First-principles data

Formula	Symmetry	Case	Theory	Remark	Result
Heusler Co2GeMn	-	for T = 300 K	r²SCAN	-	100 × F_cubic/F_harmonic at classical thermal displacements 14; four-phonon scattering as a percentage of all scattering of heat-carrying phonons 13; coherences' conductivity κC as a percentage of total lattice thermal conductivity 1
AgF5Ti	No. 15	-	r²SCAN	-	specific heat capacity at constant volume cV (T = 298 K) 0.589 kJ/(kg K)
Co7Mo6 mu phase	-	-	r²SCAN	-	vibrational contribution to the free energy at 50 K 34 meV/atom; vibrational contribution to the free energy at 100 K 32 meV/atom; vibrational contribution to the free energy at 200 K 16 meV/atom; vibrational contribution to the free energy at 298 K -11 meV/atom; vibrational contribution to the free energy at 600 K -134 meV/atom; vibrational contribution to the free energy at 1000 K -357 meV/atom
Sc3In3ZrSe8	R-3m	-	r2SCAN+rVV10	-	one-dimensional rms displacement of Sc atoms at 0 K 0.048 Å; one-dimensional rms displacement of In atoms at 0 K 0.055 Å; one-dimensional rms displacement of Zr atoms at 0 K 0.041 Å; one-dimensional rms displacement of Se atoms at 0 K 0.043 Å
O5SSn	No. 15	-	r²SCAN	-	ω_max 1234 cm^-1; frequency of the highest longitudinal optical (LO) mode at the Γ point 1234 cm^-1; average phonon frequency ⟨ω⟩ 488 cm^-1; equivalent Debye temperature for the first phonon frequency moment 937 K; widest gap in the phonon density of states 130 cm^-1; phonon zero-point energy EZP 90.8 meV/atom
O9P3Sb	No. 9	holes	HSE06+SOC	The holes are so heavy that they may hop rather than move in bands, which the calculation assumes	maximum S²σ/τ at 300 K 5.6 ×10¹⁰ W/(m K² s); maximum S²σ/τ at 600 K 5.0 ×10¹⁰ W/(m K² s); maximum S²σ/τ at 900 K 4.0 ×10¹⁰ W/(m K² s)
Fe2InO6Sn	No. 1	-	r2SCAN+U	-	one-dimensional rms displacement of Fe atoms at 0 K 0.040 Å; one-dimensional rms displacement of In atoms at 0 K 0.033 Å; one-dimensional rms displacement of Sn atoms at 0 K 0.030 Å; one-dimensional rms displacement of O atoms at 0 K 0.054 Å
Sc4Ti3O12	P1	-	r²SCAN	-	largest component of the Pockels tensor 9.25 pm/V; max. electro-optic FOM (n³r) 115 pm/V; max. EO figure of merit n³r/εr (εr parallel to the field) 3.91 pm/V
Ba2CaO3	No. 164	-	r²SCAN	-	static εr 35.3
NiTeO4	Imma	at 300 K	r2SCAN+U	-	phonon thermal conductivity 15 W m⁻¹ K⁻¹; isotopically pure lattice thermal conductivity 15 W m⁻¹ K⁻¹; phonon thermal conductivity for a grain size of 100 nm 8.3 W m⁻¹ K⁻¹; phononic thermal diffusivity 6.3 mm²/s; heat capacity at constant volume (Cv) 2.33 MJ/(m³ K); Cv-weighted anharmonic phonon linewidth as % of frequency 1.3
OsPS	No. 14	-	r2SCAN+SOC	The undoped crystal's own electrons and holes change the coefficient by 10 μV/K or more up to 10¹⁹ per cm³ at 900 K, and the second set's often at heavier doping and lower temperature too. Those values hang on the gap, and on giving electrons and holes the same relaxation time. r2SCAN usually makes a gap too narrow. HSE06 gives these bands a gap of 1.56 eV	undoped thermopower S at 600 K with relaxation time inversely proportional to the DOS -299 uV/K; undoped thermopower S at 900 K with relaxation time inversely proportional to the DOS -222 uV/K
As4Hf3Ni3	No. 220	for T = 300 K	r²SCAN	-	100 × F_cubic/F_harmonic at classical thermal displacements 15; four-phonon scattering as a percentage of all scattering of heat-carrying phonons 6; coherences' conductivity κC as a percentage of total lattice thermal conductivity 8